Task: estimate the r2SCAN+rVV10//rev-vdW-DF2 result for the reaction Al(N(CH3)2)* → Al* + N(CH3)2* on Al/Ni-terminated NiAl(110) precovered with 6.4 O per nm² (periodic surface cell of 0.94 square nanometres) (remark: this method puts whole depositions too far uphill; the search may have missed a lower arrangement of the layer).
Answer: surface reaction energy ΔE, each adsorbate in its own cell 0.98 eV

Q: What does LAK give for Ba2 Ge4 Pd5 (space group No. 64) (r2SCAN-optimized geometry with lattice parameters c < a < b)?
A: The ballistic conductance per unit area across the (111) plane is 0.298 ×10¹⁵ S/m².

Q: What does ωB97M-V//ωB97X-D3(BJ) give for the unimolecular decomposition of the free WCl<sub>4</sub>(OH) cation to Cl + WCl<sub>3</sub>(OH)⁺ (remark: not checked against measurements)?
A: The ΔE<sub>diss</sub>(0 K) is 2.31 eV.

Task: estimate the DFT-LDA result for tetragonal (P42/nmc) HfO2 with Ba on 3.12% of the cation sites and compensating vacancies on 1.56% of the O sites (clamped to the polar phase's (001) plane at -1% biaxial strain, in its own lowest orientation, one quasi-random Hf31BaO63 cell) (remark: the same calculation in r2SCAN+rVV10 missed its lab check; the tetragonal cell is distorted, and is tetragonal only on average).
Answer: energy above the polar Pca2_1 film 55.8 meV per formula unit

Q: What does DD-r2SCAN give for a vacancy–Al defect pair (V<sub>O</sub>–Al<sub>Hf</sub>) in ordered Hf<sub>0.5</sub>Zr<sub>0.5</sub>O<sub>2</sub> (space group No. 7) (ordered alloy, lowest-energy configuration for each charge state) (remark: not checked against measurements)?
A: The defect relaxation volume in charge state +1 at E<sub>F</sub> = E<sub>VBM</sub> is -0.5 Å^3, the relaxation volume ΔV<sub>rel</sub> of the +1 charge state, Fermi energy at the conduction band edge is 1.7 Å^3, the rate of change of the formation energy with equibiaxial tensile strain in (001), charge +1, Fermi level at the top of the valence band is 39 meV/% and the rate of change of formation energy with axial tensile strain, stress applied along [100] only, charge +1, electron chemical potential at the valence band maximum is -11 meV/%.

Task: estimate the PBE0-D3(BJ)//ωB97X-D3(BJ) result for the gas-phase reaction Ru(chd)(CO)2 + HOSiH2OSiH2OH → RuH(OSiH2OSiH2OH)(chd)(CO)2 (second reactant: a molecular model of a pair of neighbouring silanols; surface modeled: silica; chd: 1,3-cyclohexadiene) (remark: not checked against measurements; a proton relay through the neighboring OH wasn't searched, and can be far lower).
Answer: enthalpic barrier at 298 K from infinitely separated reactants along the singlet reaction path 70.0 kJ mol⁻¹

Task: estimate the DFT (r2SCAN) result for an O atom (bonded to 1 Ga and 3 Zn; 3.57 Å from the defect) at interstitial H (charge -1; as H on metal; nearest metals Zn at 1.6 Å, Zn at 1.9 Å, Zn at 2.6 Å, Zn at 2.8 Å and Zn at 2.9 Å) in a-In–Ga–Zn–O with cation ratio In:Ga:Zn = 1:1:4 (remark: such values missed their lab check; a learned potential made the glass; usually not the lowest form at this charge; includes a lasting rearrangement of the glass; the sign means little, as η is near 1).
Answer: C_Q (e²qQ/h) of ¹⁷O -1.86 MHz and quadrupolar asymmetry parameter η<sub>Q</sub> 0.94

Q: What does r2SCAN-D4/SMD//B3LYP-D4 give for Si–Si bond cleavage by water in the presence of aqueous ethylenediamine in the Si model cluster SiH<sub>2</sub>(SiH<sub>3</sub>)-SiH<sub>3</sub> (3 additional explicit water molecules, 1 M etchant, associative mechanism) (remark: this method missed its lab check; in ωB97M-V/SMD it lies below a neighboring minimum, so is no barrier from that side)?
A: The Gibbs free energy change at 25 °C from the isolated reactants to the third transition state (transfer of hydrogen) is 53.6 kJ mol⁻¹.

Task: estimate the scalar-relativistic ωB97M-V result for the K–Cd pair (neutral atoms, isolated) (lowest state found, E(AB) − E(A) − E(B)) (remark: not checked against measurements).
Answer: interatomic potential at 2 Å 4.917 eV, interatomic potential at 2.2 Å 2.927 eV, interatomic potential at 2.4 Å 1.739 eV, interatomic potential at 2.6 Å 0.976 eV, interatomic potential at 2.8 Å 0.510 eV and interatomic potential at 3 Å 0.232 eV

Task: estimate the hybrid DFT (HSE06) result for a Ga-site vacancy in zinc-blende GaAs (space group No. 216) (charge -2, spin 1/2, about C3v symmetry, nucleus: As with 3 Ga at 2.43 to 2.44 Å, 3.7 Å from the atom with the most spin, mean of 3 alike) (remark: sensitive to the k-mesh).
Answer: ⁷⁵As NQCC -48.4 MHz, electric field gradient asymmetry parameter 0.08, spin density integrated over the atom's Voronoi cell 0.030 electrons, atomic s spin population ρ<sub>s</sub> (PAW sphere) 0.003 electrons, l = 1 component of the spin population in the atom's PAW sphere 0.014 electrons and d-projected spin magnetization within the atom's PAW sphere 0.001 electrons

Q: What does r2SCAN with spin–orbit coupling give for Sr3Ir4Sn4 (space group I-43m) (r2SCAN structure)?
A: The average carrier speed at the Fermi level is 2.46 ×10⁵ m/s.

Task: estimate the rev-vdW-DF2 result for the surface step RuHCl(CO)<sub>3</sub>* + H* ⟶ RuCl(CO)<sub>3</sub>* + H<sub>2</sub>* on RuAl(100) terminated by Al.
Answer: Ru-H bond length in the transition state (breaking bond) 2.19 Å, forming H–H bond length in the transition state 1.07 Å, magnitude of the imaginary frequency at the transition state in the rigid-slab approximation 1113 cm⁻¹, net Bader charge of the adsorbate at the transition state -2.95 e and zero-point energy contribution to the forward activation barrier -0.10 eV